Simulation summary

optB88-vdW//rev-vdW-DF2 run on B2* → 2 B* on Al/Co-terminated CoAl(110) (remark: the same calculation in rev-vdW-DF2 missed its lab check; the surface itself rearranges; the saddle has no imaginary mode on a rigid slab) finished: intrinsic activation energy of the surface step, from the adsorbed reactant = 0.24 eV
ωB97M-V//ωB97X-D3(BJ) run on gaseous LaHCl, name: chlorohydridolanthanum (remark: not checked against measurements) finished: adiabatic IE = 5.71 eV
r²SCAN on HSE06 geometries run on α-quartz silica, interstitial N atom (N_i), charge 0, spin 1/2, about C1 symmetry, nucleus: Si with 3 O at 1.60 Å and 1 N at 1.74 Å, 2.56 Å from the atom with the most spin (remark: the isotropic part lacks core polarization) finished: isotropic hyperfine constant a(²⁹Si) = 23.7 MHz, anisotropic ²⁹Si hyperfine constant b (A∥ = a + 2b) = 0.79 MHz
transition-state theory on RPBE//r²SCAN+rVV10 run on slab of Si0.5Ge0.5(100) with OH and H bonded to the Si and Ge atoms of each dimer, respectively, on alternating sides of the row, etch step (*Ge)(*GeH)(*Si)Si(OH) + HF(g) → (*Ge)(*GeH)(*Si)SiF + H2O(g) (HF replacing OH), Si site with initial bond lengths Si–O 1.66 Å, Si–Si 2.36 Å, Si–Ge 2.40 and 2.47 Å, cleavage of the 1.66 Å bond, 1.22 nm² surface cell (remark: r2SCAN+rVV10 missed its lab check on barriers; one random arrangement of the alloy) finished: base-10 logarithm of the reaction rate in s⁻¹ per unoccupied site, starting from the gaseous reactant at 1 Torr and 25 °C = -12.1, base-10 logarithm of the reaction rate in s⁻¹ per unoccupied site, starting from the gaseous reactant at 1 Torr and 250 °C = -5.9, base-10 logarithm of the reaction rate in s⁻¹ per unoccupied site, starting from the gaseous reactant at 1 Torr and 600 °C = -2.6, log10(k/s⁻¹) for barrier crossing from the adsorbed state at 25 °C = -7.2, log10(k/s⁻¹) for barrier crossing from the adsorbed state at 250 °C = 1.2, log10(k/s⁻¹) for barrier crossing from the adsorbed state at 600 °C = 5.6